## H-covered Si(001)-2×1, reaction Ge2H6(g) + H* → GeH3* + GeH4(g) (exchange with a surface group; the molecule's Ge atom gives one of its own H atoms to the leaving group, and takes the surface's) at a surface Ge atom next to Si, 2.36 nm² cell
r2SCAN+rVV10 results
Ge-Ge bond length of the newly formed bond in the product: 2.41 Å
Ge-H bond length of the newly formed bond in the product: 1.53 Å